Calculations on Sn2ZrNbO6 [Pmm2] with DFT-PBEsol yield a N(E) within ~0.2 eV of EF of 0.206 states/eV per atom.

With DFT-PBEsol, we obtain for Cs-I a N(E) within ~0.2 eV of EF of 1.277 states/eV per atom, a Fermi-surface average of vF of 5.303 10⁵ m/s, a GH of 0.70 GPa, a polycrystalline Young's modulus (Hill) of 1.90 GPa, a C11 of 2.38 GPa and a C12 of 1.96 GPa. When it is measured, the shear modulus is 0.65 GPa (bcc), the Young's modulus is 1.69 GPa (bcc), the C11 is 2.47 GPa (bcc) and the C12 is 2.06 GPa (cubic, single crystal, 78 K).

With DFT-r2SCAN, we obtain for K2Ge2CS [P3m1] (with the lattice vectors of K2Sn2CS) a N(E) within ~0.2 eV of EF of 0.598 states/eV per atom.

Calculations on PbGe7 [P3m1] with DFT-PBE yield a N(E) within ~0.2 eV of EF of 0.124 states/eV per atom.

With WC, we obtain for MoAs2 [C2/m] (C2 before optimization) a N(E) within ~0.2 eV of EF of 0.347 states/eV per atom.

Calculations on InAu2Sb3 [Imm2] with DFT-PBEsol yield a N(E) within ~0.2 eV of EF of 0.437 states/eV per atom.

Calculations on AuAgSn2 [Pmma] (with the lattice vectors of AuCuSn2) with DFT-PBEsol yield a N(E) within ~0.2 eV of EF of 0.318 states/eV per atom.

Calculations on CoNiGeSi [P21] (-2% equibiaxial strain in (001)) with DFT-PBEsol yield a N(E) within ~0.2 eV of EF of 0.420 states/eV per atom, a strain-induced change in total energy of 8.163 meV per atom and a mean biaxial stress (tension positive) of -5.689 GPa.